Q: What does r2SCAN give for a Ni_Pd center in Hf4 Ir1 Pd1 in P4/mcc (1-in-4 replacement)?
A: The a is 6.469 angstrom, the c-axis length is 5.559 angstrom, the mean dopant–neighbour distance over the 10 closest atoms is 2.766 angstrom and the ΔV_atom/V_atom is -1.042 %.

Task: estimate the r2SCAN result for Pt substituting for V in MgV2O4 in I41/amd (1 in 8).
Answer: a 5.933 angstrom, c-axis length 8.536 angstrom, mean dopant–neighbour distance over the 6 closest atoms 2.042 angstrom and ΔV_atom/V_atom 2.070 %

Task: estimate the r2SCAN result for a Mg_In center (site 3 of 3) in Ag3 Ba2 Ga1 In4 in C222 (1-in-12 replacement).
Answer: a 6.822 angstrom, b-axis lattice constant 6.763 angstrom, c-axis length 11.59 angstrom, mean dopant–neighbour distance over the 5 closest atoms 2.789 angstrom and ΔV_atom/V_atom -0.070 %

Task: estimate the HSE06 result for a Cl_Br center in Br1 Cs1 O3 in R3m (1-in-9 replacement).
Answer: a 6.565 angstrom, c-axis length 8.564 angstrom, mean dopant–neighbour distance over the 3 closest atoms 1.482 angstrom and ΔV_atom/V_atom -0.048 %

Q: What does PBEsol give for a Cu_Mn center in Mn1 O4 U1 in Imma (1-in-4 replacement)?
A: The a is 6.561 angstrom, the b-axis lattice constant is 6.917 angstrom, the c-axis length is 6.361 angstrom, the mean dopant–neighbour distance over the 6 closest atoms is 2.164 angstrom and the ΔV_atom/V_atom is -1.833 %.

Task: estimate the r²SCAN+rVV10 result for MoF5 (molybdenum pentafluoride) in C2/c.
Answer: a 9.392 angstrom, b-axis lattice constant 4.882 angstrom and c-axis length 7.521 angstrom

Q: What does r2SCAN give for In1 La5 Se4 in I4/m?
A: The a is 9.841 angstrom, the c-axis length is 6.198 angstrom, the density ρ is 6.225 g/cm³, the mean nearest-neighbour distance is 3.077 angstrom and the minimum distance between any two atoms is 3.072 angstrom.

Task: estimate the r2SCAN result for a Ga_Cd center (next to 4 S) in Cd1 S3 Se1 Zn3 in P3m1 (1-in-8 replacement).
Answer: a 3.919 angstrom, c-axis length 26.08 angstrom, mean dopant–neighbour distance over the 4 closest atoms 2.432 angstrom and ΔV_atom/V_atom -0.147 %

Q: What does r2SCAN give for Mo1 Ni5 in P-62m?
A: The a is 4.363 angstrom, the c-axis length is 4.067 angstrom, the density ρ is 9.645 g/cm³, the mean nearest-neighbour distance is 2.489 angstrom and the minimum distance between any two atoms is 2.480 angstrom.

Task: estimate the HSE06 result for Al1 Ga2 N2 P1 in Imm2.
Answer: a 3.388 angstrom, b-axis lattice constant 10.13 angstrom, c-axis length 4.789 angstrom, density ρ 4.554 g/cm³, mean nearest-neighbour distance 1.988 angstrom and minimum distance between any two atoms 1.907 angstrom

Q: What does PBEsol give for a La_Gd center in Gd1 Sn3 in P4/mmm (1-in-8 replacement)?
A: The a is 4.656 angstrom, the c-axis length is 4.663 angstrom, the mean dopant–neighbour distance over the 12 closest atoms is 3.328 angstrom and the ΔV_atom/V_atom is 0.737 %.

Q: What does r2SCAN give for a N_O center (next to 1 Ru) in layered perovskite distrontium ruthenate (1-in-20 replacement)?
A: The a is 3.860 angstrom, the c-axis length is 12.81 angstrom, the average distance from the impurity site to its closest neighbour is 1.795 angstrom and the ΔV_atom/V_atom is 0.529 %.

Q: What does r²SCAN+D3(BJ) give for AuAsS4 in P-1?
A: The a is 5.782 angstrom, the b-axis lattice constant is 7.132 angstrom and the c-axis length is 8.010 angstrom.

Q: What does r2SCAN give for a B_Ge center in As1 Ge1 P1 Zn1 in I212121 (1-in-8 replacement)?
A: The a is 5.463 angstrom, the b-axis lattice constant is 5.505 angstrom, the c-axis length is 10.89 angstrom, the mean dopant–neighbour distance over the 4 closest atoms is 2.089 angstrom and the ΔV_atom/V_atom is -3.283 %.

Q: What does r2SCAN give for a Ti_Nb center (site 2 of 2) in Nb1 Rh1 in Pmma (1-in-12 replacement) (remark: doubtful: the cells may differ in a second way, such as a distortion that only some of them made, so their differences needn't come from the stated change)?
A: The a is 13.61 angstrom, the b-axis lattice constant is 2.914 angstrom and the c-axis length is 4.733 angstrom.

Q: What does r2SCAN give for Cu1 Ge4 Ni3 Y2 in P-4m2?
A: The a is 4.058 angstrom and the c-axis length is 9.686 angstrom.

Q: What does r2SCAN give for Si substituting for C (site 2 of 2) in W4C3 in I4/mmm (1 in 15)?
A: The a is 4.367 angstrom, the c-axis length is 8.527 angstrom, the mean dopant–neighbour distance over the 6 closest atoms is 2.387 angstrom and the ΔV_atom/V_atom is 2.897 %.

Q: What does r2SCAN give for Hf2 N7 Nb3 Zr2 in C2/m?
A: The a is 10.06 angstrom, the b-axis lattice constant is 4.483 angstrom, the c-axis length is 7.153 angstrom, the density ρ is 9.534 g/cm³, the mean nearest-neighbour distance is 2.195 angstrom and the angle β between the conventional lattice vectors a and c is 98.24 degrees.

Experimentally, Au1 Cu4 Er1 (F-43m) has a = 7.079 Å (AuBe5 type, 298 K, annealed at 500 C, value read from a graph, X-ray powder diffraction).
Task: estimate the PBEsol result for Au1 Cu4 Er1 in F-43m.
Answer: a 7.004 angstrom

Task: estimate the r2SCAN result for an Ag_Sr center in ordered Sr0.25Ca0.75O in Pm-3m (1-in-4 replacement).
Answer: a 4.864 angstrom, mean dopant–neighbour distance over the 6 closest atoms 2.409 angstrom and ΔV_atom/V_atom -2.280 %

Q: What does r2SCAN give for Si substituting for Al (next to 3 As and 1 P) in Al6PAs5 in C222 (1 in 12)?
A: The a is 5.667 angstrom, the b-axis lattice constant is 16.71 angstrom, the c-axis length is 5.661 angstrom, the mean dopant–neighbour distance over the 4 closest atoms is 2.397 angstrom and the ΔV_atom/V_atom is -0.623 %.

Task: estimate the HSE06 result for La2Se3 in P21/m.
Answer: a 8.352 angstrom, b-axis lattice constant 4.273 angstrom and c-axis length 8.536 angstrom

Task: estimate the r2SCAN result for Bi substituting for Se in MgTl2SiSe4 in I-42m (1 in 16).
Answer: a 8.161 angstrom, c-axis length 6.588 angstrom, mean dopant–neighbour distance over the 2 closest atoms 2.808 angstrom and ΔV_atom/V_atom 1.518 %

Q: What does r2SCAN give for Hf1 O6 Sc1 Ta1 in P42nm?
A: The a is 4.789 angstrom and the c-axis length is 9.481 angstrom.